compound  system  theory  remark  result
homoepitaxial Ru adatom at the A step of Ru(0001) (square microfacet, Sb in every third edge site)  -  r2SCAN+rVV10  this method missed its lab check on metal adatoms; the adatom is metastable, as it's lower once it enters or rearranges the surface; functionals disagree on its spin; the slab's magnetism may be an artefact; the added element's arrangement is assumed  E_ads at the step foot (vs. free atom, negative = bound) -6.296 eV
amorphous In-Ga-Zn oxide (In:Ga:Zn = 1:2:1)  O atom (bonded to 2 Ga; 3.09 Å from the defect) at an O vacancy (charge 0; the missing O was bonded to 3 Ga; nearest metals Ga at 1.6 Å, Ga at 1.6 Å, Ga at 2.4 Å, Ga at 3.2 Å and Zn at 3.4 Å)  DFT-r2SCAN  not checked against measurements; a learned potential made the glass; with the core hole its sign may differ  initial-state chemical shift of the O 1s binding energy from its mean in the defect-free film -0.77 eV; O 1s BE shift (initial state only, same atom, defective minus pristine) -0.23 eV